HSE06-D3(BJ)//r²SCAN+rVV10 gives the etch step (*O)SiF3 + ClF3(g) → *OClF2 + SiF4(g) (ClF3 breaking the last Si-O back bond; once the site has reacted with 2 HF) on a-SiO2 with F at an areal density of 4.1 × 10¹⁴ cm⁻² (Si site, reactant r(Si-F) = 1.56, 1.57, 1.57 Å and r(Si-O) = 1.60 Å, rupture of the 1.60 Å bond, A_cell = 1.45 nm²) (remark: r2SCAN+rVV10 missed its lab check on barriers; a lower path may exist; one patch of a glass that a learned potential made; one site of one small amorphous model; the surface is metastable, as it has a lower form) a ΔE‡ relative to the adsorbed reactants of 1.38 eV, a transition state energy ETS referenced to the free reactants of 1.04 eV and a reverse activation energy relative to the adsorbed products of 0.91 eV.
HSE06-D3(BJ)//r²SCAN+rVV10 with a ωB97M-V cluster correction gives the reaction F* + H* → HF(g) (recombinative desorption) at the two atoms of one dimer (Ge-F and Ge-H) on otherwise H-terminated Ge(001)-(2×1) (2.56 nm² simulation cell) (remark: r2SCAN+rVV10 missed its lab check on barriers) an activation barrier of 1.97 eV and a reverse activation energy from the adsorbed products of 0.48 eV.
RPBE//r²SCAN+rVV10 predicts that the reaction Si-H* + Ta(NMe2)5 → Si-Ta(NMe2)4* + HNMe2 (ligand exchange on a hydrogen-ended surface) on Si(111) with each surface Si atom capped by one hydrogen atom (computational cell spanning 1.15 nm^2) (remark: not checked against measurements; a higher saddle may lie on the way) has a barrier height ΔE‡ referenced to the adsorbed reactant state of 1.88 eV, a transition state energy ETS referenced to the non-interacting reactants of 2.34 eV, an Ea,rev, largest minimum-to-saddle rise of 0.83 eV and an overall barrier height including desorption, max(Ej − Ei) over all states i and later states j of 2.34 eV.